Calculated properties

LDA predicts that Zr6C2O (Pnnm) (remark: doubtful: it includes the strain energy of another functional's geometry) has an E_form of -1.10 eV per atom.
SCAN gives a 2D slab of Bi3Sb3S4Te5 (P1) (1L) (remark: doubtful: it includes the strain energy of another functional's geometry) an E_form of -0.14 eV per atom.